First-principles data

- H abstraction from adsorbed Mo((CH3)3CN)2(N(CH3)2)2, giving Mo((CH3)3CN)2(CH3NCH2)(N(CH3)2)* and H*, on Mo(321) at a CH3 precoverage of 5.4 nm⁻², slab area 1.67 × 10⁻¹⁴ cm² per cell: optB88-vdW//rev-vdW-DF2 (remark: the same calculation in rev-vdW-DF2 missed its lab check on clean surfaces' barriers; the barrier may be far too high, as the path may not begin at the reactant's lowest pose; the layer rearranges into a higher form than its reference, and a lower one may exist; the search may have missed a lower arrangement of the layer) saddle-point energy with respect to the gaseous reactant -0.44 eV